First-principles data

SrZn2Sb2 (space group P-3m1) | r²SCAN+rVV10 | bulk over shear modulus: 2.86 | longitudinal sound speed: 3.58 km/s | transverse sound speed: 1.75 km/s | mean sound speed: 1.96 km/s | Debye temperature: 195 K | minimum lattice thermal conductivity: 0.44 W/(m K)
EuRh(PO4)2 (space group C2/m) | r2SCAN | field gradient Vzz (Rh): 5.28 ×10²¹ V/m² | field gradient's asymmetry (Rh): 0.98 | field gradient Vzz (P): -1.98 ×10²¹ V/m² | field gradient's asymmetry (P): 0.21